Task: estimate the r2SCAN result for rhombohedral NdCoH6 (R-3m, rhombohedral).
Answer: splitting of the top two valence bands 0.07 eV

Q: What does r2SCAN give for monoclinic Y2Co2In2C (C2/m, monoclinic) (remark: metallic, and in good metals electrons carry most of the heat)?
A: The Pugh's ductility index (B/G) is 2.65, the P-wave velocity VP is 4.33 km/s, the transverse sound velocity is 2.17 km/s, the average sound velocity is 2.44 km/s, the θD is 272 K and the minimum lattice thermal conductivity κ_min is 0.68 W/mK.